Calculations on the (11-20) surface of Pd2SnSb (P-6m2) with r2SCAN yield a surface formation energy of 1.01 J m⁻².
Calculations on the (01$\bar{2}$) AgV$_{2}$O$_{6}$ surface (P$\bar{1}$, #2) with r2SCAN yield a surface formation energy of 0.53 J m⁻².
With r2SCAN, we obtain for NiIrGe2 (P21/m) a B$_{0}$ of 168 GPa.
Calculations on the (041) Ca$_{2}$InN surface (Cmcm, #63) with LDA yield a workfunction of 3.17 eV.
With r2SCAN, we obtain for Fe$_{5}$GaAl$_{4}$ (P4/mmm, #123) a ΔE$_{f}$ of -0.22 eV per atom.
With G0W0@r2SCAN, we obtain for cubic pyrochlore Sc$_{2}$Ge$_{2}$O$_{7}$ a bandgap calculated with G0W0 of 6.44 eV.
Calculations on the (100) HfTi$_{7}$N$_{8}$ surface (Fm$\bar{3}$m, #225) with RPA, on RPBE's structures yield an E$_{ads}$^RPA(CO) of -0.42 eV.
Calculations on the (130) surface of K2PbTe2 (Cmc21) with RPBE (remark: relaxed again to a c axis 26% longer than its try's) yield an E$_{ad}$ of H using RPBE of 1.21 eV.
With LDA against the same mixture relaxed again, we obtain for Ta$_{4}$N$_{5}$ (I4/m, #87) (compare: mixture) an E(compound) − E(competing-phase mixture) in DFT-LDA of -18 meV per atom.
Calculations on NiCu$_{6}$ (R$\bar{3}$m, #166) with r2SCAN yield a volume of 11.3 Å³ per atom.
Calculations on Ba$_{8}$HfSn$_{7}$O$_{24}$ (I4/mmm, #139) with r2SCAN yield a net spin moment of 0.00 Bohr magnetons per atom.
With r2SCAN, we obtain for Ga2Te3 (Cc) a mass per unit volume of 5.37 g/cm^3, an energy above the lowest-energy combination of other phases of -2 meV per atom and a cohesive energy E$_{c}$ of 2.89 eV per atom. Experimentally, Ga2Te3 (F-43m) has a cohesive energy of 3.04 eV per atom (heats of formation). Experimentally, Ga2Te3 (α, F-43m) has a density of 5.57 g/cm³ (300 K).
Calculations on the (0001) Ti$_{3}$V$_{2}$Si$_{3}$ surface (P6$_{3}$/mcm, #193) with the study of adsorption in BEEF-vdW (on RPBE's structures) yield a BEEF-vdW error estimate for E$_{ads}$(H) of 0.09 eV, a BEEF-vdW uncertainty in the adsorption energy of OH of 0.29 eV and a σ$_{BEEF}$-vdW(ΔE$_{ads}$(H) − ΔE$_{ads}$(OH)) of 0.23 eV.
With HSE06, we obtain for half-Heusler ScNiBi (F$\bar{4}$3m, #216) a theoretical bandgap energy of 0.27 eV.
With r2SCAN, we obtain for the (11$\bar{2}$3) Ta$_{2}$Cr$_{3}$Si surface (P6$_{3}$/mmc, #194) (NSP calculation) a surface formation energy of 3.50 J m⁻².
Calculations on ilmenite-type MgTiO$_{3}$ with r2SCAN yield an elongation of the equilibrium crystal shape of 1, an equilibrium morphology flatness of 1.29, a largest {hkl} Wulff area fraction of 36 %, a weighted surface energy γ̄ (Wulff shape) of 1.28 J m⁻², a ΔE$_{f}$ (5 nm particle) of -3.156 eV per atom and a sphericity of the Wulff shape of 0.93.